1. polar orthorhombic (Pca21) Hf0.5Zr0.5O2 with Er on 6.25% of the cation sites and compensating vacancies on 1.56% of the O sites, (111) film at -2% biaxial strain, one quasi-random Hf15Zr15Er2O63 cell: r2SCAN+rVV10 mean Bader net atomic charge on erbium 2.19 e, mean Bader net atomic charge on hafnium 2.72 e, mean Bader net atomic charge on zirconium 2.68 e, mean Bader net atomic charge on oxygen -1.36 e